Simulation summary

According to DFT-LDA, SiC3 (Fmm2) has a cell volume per atom of 8.2 A^3/atom.

According to DFT (PBEsol), Cd2SSe(11-20) (P3m1) (4.2 Å film) has an EA of 3.76 eV.

According to DFT (PBEsol), NbSi7C8 (P3m1) has a N(E) within ~0.4 eV of EF of 0.125 states/eV per atom.

At the r2SCAN meta-GGA level, a phosphorus substitutional on oxygen (PO) (next to 2 Nb) in NbTaO5 (P2/m) (1 in 20) shows a total magnetization of the cell of 1 μ_B and a maximum atom-resolved spin moment of 0.367 μ_B.

According to DFT (PBEsol), Co4Fe(100) (C2/m) (10.7 Å film) has a net spin moment of 1.83 μ_B/atom.

According to DFT (PBEsol), a neutral Ge-on-Sn antisite in Zn2SnGeO6 (R3) (40-atom cell, from the pure elements) (remark: doubtful: it includes the strain energy of another functional's geometry) has a formation enthalpy of -1.03 eV.

According to PET-MAD-S 1.6+D3(BJ) (machine-learned potential), a sheet of Sn4Se5S3 (Cm) (1 layer) has a cleavage energy of 0.30 J/m2.

According to DFT (PBEsol), MoTiN(100) (I-4m2) (6.3 Å film) has a N(E) within ~0.2 eV of EF of 0.848 states/eV per atom.